Simulation summary

## Mn12SiGe3 [No. 221]
PBEsol results
remark: doubtful
E_form: -0.22 eV atom⁻¹

## Cd2ZnSeTe2 [Cm]
r2SCAN-L results
remark: doubtful: it includes the strain energy of another functional's geometry
E_form: -0.59 eV atom⁻¹

## Ca2TeCl2 [P-3m1]
PBEsol results
E_form: -2.12 eV atom⁻¹

## Hf5C4N [No. 87]
r2SCAN+SOC results
remark: doubtful: it includes the strain energy of another functional's geometry
E_form: -1.35 eV atom⁻¹

## Cd4S2TeSe [No. 82]
HSE06 results
E_form: -0.69 eV atom⁻¹

## HfSnS2Te2 [No. 10], isolated sheet, number of layers: 1
r2SCAN+rVV10 results
remark: doubtful: it includes the strain energy of another functional's geometry
E_form: -0.73 eV atom⁻¹

## Hf2ZrCo [No. 36]
SevenNet-l3i5 (machine-learned potential) results
E_form: -0.26 eV atom⁻¹

## calcium metagermanate perovskite [No. 62]
LDA results
remark: doubtful: it includes the strain energy of another functional's geometry
E_form: -2.70 eV atom⁻¹
observed: CaGeO3 (triclinic, P-1): formation enthalpy -1285.3 kJ/mol, or -2.6642 eV/atom (298 K)

## Cu3AgZn2Si2S8 [No. 5]
LDA results
remark: doubtful: it includes the strain energy of another functional's geometry
E_form: -0.61 eV atom⁻¹

## Bi4Sb2SeTe8 [Cm]
rev-vdW-DF2 results
E_form: -0.20 eV atom⁻¹

## Ba2Sn2S3O3 [No. 69]
r2SCAN results
E_form: -1.68 eV atom⁻¹

## TiCu2 [No. 63]
r2SCAN+D3(BJ)-ATM results
E_form: -0.12 eV atom⁻¹

## Zr2Ge [No. 129]
LDA results
remark: doubtful: it includes the strain energy of another functional's geometry
E_form: -0.73 eV atom⁻¹

## Ta2W [I4/mmm]
PBEsol results
E_form: -0.07 eV atom⁻¹

## Sc5CoAg4 [No. 123]
MACE-MPA-0 (machine-learned potential) results
E_form: -0.29 eV atom⁻¹

## CaMgYZn [No. 216]
r2SCAN results
E_form: -0.15 eV atom⁻¹

## SrZnOTe [Cmc21]
HSE06 results
E_form: -1.71 eV atom⁻¹

## MgYIr4 [F-43m]
PBEsol results
E_form: -0.50 eV atom⁻¹

## SrHfPd2 [P4/mmm]
BLYP results
remark: doubtful: it includes the strain energy of another functional's geometry
E_form: -0.69 eV atom⁻¹

## Y2GaTe [No. 166]
TM results
remark: doubtful: it includes the strain energy of another functional's geometry
E_form: -1.02 eV atom⁻¹

## V2Al3 [No. 213]
WC results
remark: doubtful: it includes the strain energy of another functional's geometry
E_form: -0.14 eV atom⁻¹

## CsRbInBr5 [No. 47]
PET-MAD-S 1.6 (machine-learned potential) results
E_form: -1.67 eV atom⁻¹

## SrPdSb [I41md]
SevenNet-l3i5 (machine-learned potential) results
E_form: -0.91 eV atom⁻¹

## CsRbPtC2 [No. 156]
r2SCAN results
E_form: -0.21 eV atom⁻¹

## SnZnHg2S4 [No. 111]
r2SCAN results
E_form: -0.35 eV atom⁻¹

## Pd4Te [P-421c]
PBEsol results
E_form: -0.18 eV atom⁻¹

## Ru4NiSi5 [No. 12]
TM results
remark: doubtful: it includes the strain energy of another functional's geometry
E_form: -0.65 eV atom⁻¹

## Ti3Te2Se [No. 12]
MACE-MPA-0 (machine-learned potential) results
remark: doubtful: it includes the strain energy of another functional's geometry
E_form: -0.79 eV atom⁻¹

## YTiCu6 [No. 25]
SevenNet-l3i5 (machine-learned potential) results
E_form: -0.14 eV atom⁻¹

## LuAuSi [No. 187]
HSE06 results
remark: doubtful: it includes the strain energy of another functional's geometry
E_form: -0.82 eV atom⁻¹

## Hf3S5Te [No. 146]
rev-vdW-DF2 results
E_form: -1.56 eV atom⁻¹

## HfZrI3BrCl2 [P1]
r2SCAN+D3(BJ) results
E_form: -1.64 eV atom⁻¹